{"compound": "Ni₃Al", "space_group": "Pm3̄m", "system": "disorder due to antisite defects, long-range order parameter 0.00, where 1 is ordered and 0 random, begun with parallel moments, atoms at rest, averaged over directions, two spin channels in parallel", "method": "PBEsol + Kubo-Greenwood", "remark": "not checked against measurements; spin mixing could raise it; any ferromagnetism of this host is weak, and may not be real", "residual resistivity [μΩ cm]": 51.1}
{"compound": "SF₄ on clean monoclinic ZrO₂(1̄11)", "system": "coverage 0.75 per nm², intact", "method": "rev-vdW-DF2//r²SCAN+rVV10", "remark": "not checked against measurements; at best metastable, as a reacted form is lower in r2SCAN+rVV10", "adsorption energy (negative if bound) [eV]": -0.78}